Computed values

r²SCAN+SOC run on CaLa4N4 (calcium lanthanum nitride) (#87), (101) surface plane, 8.9 Å thick film finished: work function = 2.53 eV
r2SCAN run on RuB (ruthenium boride), (10-10) surface slab, ≈12 Å thick, B → P substitution at the outermost B sites finished: work function = 5.16 eV
HSEsol run on intermetallic Ti2MoAl, (110) surface slab, ≈14 Å thick, Ti → Nb substitution at the outermost Ti sites finished: work function = 5.03 eV
MS-PBEl run on Ca4Sn2N (calcium tin nitride), (001) surface slab, ca. 7 Å thick, in the ordered crystal's own setting finished: work function = 3.09 eV